ωB97M-V//ωB97X-D3(BJ) run on gas-phase dissociative ionization e⁻ + SiMe2(SMe) → SiMe(SMe)⁺ + CH3 + 2 e⁻ (remark: not checked against measurements) finished: thermochemical threshold Eth(0 K) = 10.03 eV
PBE0-D3(BJ) run on gaseous Hf(NH2)4 finished: dipole moment = 0.01 D, HOMO level = -6.82 eV, computed E_LUMO − E_HOMO = 6.36 eV, ZPE correction to the electronic energy = 256.9 kJ mol⁻¹, molar entropy under standard conditions of pressure, 298 K = 409 J/(mol K), harmonic frequency of the strongest IR band = 614 cm^-1
rev-vdW-DF2 run on Pt(MeCp)Me3 adsorbed on TiN(111), with a full layer of O in the places of the next N, coverage 1.08 per nm², intact (remark: not checked against measurements; an idealized termination; a bond of the surface opens) finished: binding energy to the surface (negative if bound) = -0.52 eV
rev-vdW-DF2//r2SCAN+rVV10 run on clean Co(0001), reaction MoO2Cl2 → MoOCl2* + O* at a full inhibitor layer of ethanol (bound by EtOH → C2H5O* + ½ H2; 5.4 per nm²), less one molecule per cell,, lateral cell area: 1.47 nm² (remark: not checked against measurements; its electronic state is in doubt; the reference layer relaxed to a lower form) finished: adsorbed-product state energy with respect to the isolated reactants = -0.71 eV
r2SCAN ΔSCF on r2SCAN+rVV10 geometries run on pristine AlN(10-10), surface N atom (bonded to 3 Al, and to C of the adsorbate; 0.3 Å below the adsorbate-free surface's top heavy atom) beside intact adsorbed CO2, areal coverage of 1.08 per square nanometer (remark: its lab check passed, but had no case like this) finished: binding energy Eb of the nitrogen 1s level with respect to the vacuum level of the surface without adsorbates (calibrated to one measured line) = 402.60 eV, ΔBE(N 1s) vs. the substrate peak = 1.49 eV, N 1s BE shift from the substrate line (initial-state part only) = 0.75 eV, core-hole screening contribution to the N 1s BE shift relative to the substrate signal = 0.74 eV
RPBE//r2SCAN+rVV10 run on hydroxylated bixbyite In2O3(111) surface bearing 3.4 bridging OH/nm², after 1.1 OH/nm² were substituted by F, reaction OH(surface) + HF(g) → F(surface) + H2O(g), lateral cell area of 1.78 nm² (remark: not checked against measurements) finished: mean differential reaction energy over the range from zero to this coverage = -0.48 eV, interval-averaged reaction energy (coverage from 0.6/nm² to the current coverage) = -0.47 eV
r²SCAN run on low-density amorphous InGaZnO4 (4.75 g/cm³), In atom (bonded to 5 O; to 6 O without the defect; 3.00 Å from the defect) at interstitial H (charge -1; as a hydroxyl; nearest metals Ga at 2.4 Å, Zn at 2.5 Å, In at 2.5 Å, Zn at 3.0 Å and In at 3.0 Å) (remark: such values missed their lab check, which had only other elements; a learned potential made the glass; it may ionize in a larger cell; metals trap two of the electrons, and in HSE06 such forms are almost never as stable as charge +1) finished: QCC C_Q for In-115 = -351 MHz, EFG asymmetry parameter η = 0.88
r2SCAN ΔSCF on r2SCAN+rVV10 geometries run on hydroxylated (0001) surface of α-Al2O3 with a bridging OH density of 15.3 nm⁻², O atom (bonded to C and Al; accepting 2 H bonds from O) of intact adsorbed AlMe2(OiPr), areal coverage of 0.73 per square nanometer (remark: not checked against measurements) finished: BE(O 1s) − BE(O 1s of O bonded to C and Al in AlMe2(OiPr) gas) = -1.54 eV, initial-state part of the O 1s shift (relative to O bonded to C and Al in gaseous AlMe2(OiPr)) = -0.63 eV, final-state (screening) part of the O 1s shift (relative to O bonded to C and Al in gaseous AlMe2(OiPr)) = -0.91 eV